Computed values

We ran DFT (PBE) on the Hg$_2$MgSeTe$_2$ (1 0 0) surface in I$\bar{4}$m2, tetragonal (4.6 Å thick film) and found that its surface energy σ is 0.1 J m⁻².
When the bct Sn (1 1 0) surface in I4/mmm, tetragonal (15.1 Å thick film) is calculated with DFT (PBE) (remark: doubtful), the surface energy σ is 0.4 J m⁻². Experiment gives Sn (I41/amd) a mean surface energy of 0.673 J/m² (at melting point, in vacuum, zero creep).